Compound  Symmetry  Method  Average volume per atom [Å³ per atom]
orthorhombic ordered Mg0.4Cd0.2Zn0.4Se  #44  MACE-MPA-0 (machine-learned potential)  26.3